Q: What does GFN1-xTB (tight binding) give for ordered Sn0.25Si0.75 (R-3m, No. 166)?
A: The frequency of the lowest Γ-point optical mode (negative values denote imaginary frequencies) is 41.06 1/cm.